Mg2TlAl2 (space group P2/m) was studied in HSEsol+SOC, where its calculated Eg equals 0.0 eV.
MgCuSn2 (space group Cmcm) was studied in revTPSS, where its calculated Eg equals 0.0 eV.